Simulation summary

According to r2SCAN meta-GGA, YPd2Au4 in I4/mmm has a ΔHf of -0.50 eV atom⁻¹.
According to r²SCAN+rVV10, CsMo3Se3 in P63/m has a ΔHf of -0.86 eV atom⁻¹.
According to r2SCAN meta-GGA, KNaNbOF5 in P4/nmm has a ΔHf of -3.24 eV atom⁻¹.
According to HSE06+D3, BiAs3Te6 in R3m has a ΔHf of -0.04 eV atom⁻¹.
According to r2SCAN meta-GGA, PdSi64 in P-43m has a ΔHf of 0.01 eV atom⁻¹.
At the r2SCAN meta-GGA level, Nb3GeC in Cmcm shows a ΔHf of -0.64 eV atom⁻¹.
According to r2SCAN meta-GGA, high-temperature BaSiO3 has a ΔHf of -3.23 eV atom⁻¹. Measurements on it find a formation enthalpy of -1623.6 kJ/mol (298 K).
According to r2SCAN meta-GGA, NdFeGe2 in P21/m has a ΔHf of -0.52 eV atom⁻¹.
At the r²SCAN+rVV10 level, Cu2CdGeTeS3 in Cm shows a ΔHf of -0.41 eV atom⁻¹.
According to r2SCAN meta-GGA, Dy3Co2Ga9 in Immm has a ΔHf of -0.55 eV atom⁻¹.
According to r²SCAN+D4, beta-TaON in P21/c has a ΔHf of -2.24 eV atom⁻¹.
At the r²SCAN+rVV10 level, In2TeSe4 in I4/m shows a ΔHf of -0.49 eV atom⁻¹.
At the PBE0 level, K2Cd2Si2O7 in C2221 shows a ΔHf of -2.17 eV atom⁻¹.
According to r2SCAN meta-GGA, LiC6 in P6/mmm has a ΔHf of -0.03 eV atom⁻¹.
According to r²SCAN+rVV10, Li2Cu3 in I4/mmm has a ΔHf of 0.05 eV atom⁻¹.
At the r2SCAN meta-GGA level, MgAgAs-type ScAuSn shows a ΔHf of -0.85 eV atom⁻¹.
At the r²SCAN+rVV10 level, BiTiNbO6 in Pna21 shows a ΔHf of -2.69 eV atom⁻¹.
According to r2SCAN meta-GGA, Zr3Al4C6 in R-3m has a ΔHf of -0.58 eV atom⁻¹.
At the r²SCAN+rVV10 level, monoclinic double perovskite Sr2YNbO6 shows a ΔHf of -3.45 eV atom⁻¹.
According to vdW-DF-cx, Ca7Tl2AlO2 in Amm2 has a ΔHf of -1.28 eV atom⁻¹.
According to r²SCAN+rVV10, TlSnP in P63mc has a ΔHf of -0.03 eV atom⁻¹.
According to r2SCAN meta-GGA, CaMnSb2 in P4/nmm has a ΔHf of -0.70 eV atom⁻¹.
At the r2SCAN meta-GGA level, Sc4NiPt2 in R-3m shows a ΔHf of -0.96 eV atom⁻¹.
According to r2SCAN meta-GGA, Ca5Ga6O14 in Cmc21 has a ΔHf of -2.59 eV atom⁻¹.
At the r2SCAN meta-GGA level, Ca2LaTaO6 in Pc shows a ΔHf of -3.45 eV atom⁻¹.
At the r²SCAN+rVV10 level, RbYAs4O12 in C2/c shows a ΔHf of -1.84 eV atom⁻¹.
At the r²SCAN+rVV10 level, Cu3Ta7O19 in P63/m shows a ΔHf of -2.71 eV atom⁻¹.
At the r²SCAN+U level, Sr5Cr5O14 in Cm shows a ΔHf of -2.69 eV atom⁻¹.
At the HSE06 hybrid DFT level, chalcopyrite CdSiAs2 in I-42d shows a ΔHf of -0.19 eV atom⁻¹. When it is measured, the formation enthalpy is -74.5 kJ/mol.
According to r2SCAN meta-GGA, HfZr4N in C2/c has a ΔHf of -0.67 eV atom⁻¹.
According to r²SCAN+U, Ba3SrMo4O16 in P-4 has a ΔHf of -2.67 eV atom⁻¹.
According to HSE06 hybrid DFT, In3AsTe3 in Cm has a ΔHf of -0.40 eV atom⁻¹.